DFT results

At the r2SCAN level, ordered Mg0.25Hg0.75Se (Pm) shows a volumetric mass density of 6.793 g/cm3, an average distance from each atom to its closest neighbor of 2.629 Å, an a of 7.080 Å, a b-axis length of 4.348 Å, a unit cell dimension c of 7.479 Å and a β (conventional cell) of 90.02 degrees.

At the LDA level, a freestanding sheet of tin indium telluride (SnIn2Te4) shows a density of states within about 0.2 eV of the Fermi energy of 0.268 states/eV per atom.